Computed values

WC run on Cd6 Hg1 Mg5 S6 Te6 [P31m] (remark: doubtful: it includes the strain energy of another functional's geometry) finished: ΔH_mix relative to CdHgSTe (P3m1) and CdMgSTe (P3m1) = 16.33 meV/atom